{"compound": "C2H12B10", "space_group": "C2/m", "method": "HSE06 hybrid DFT", "calculated band gap [eV]": 7.45}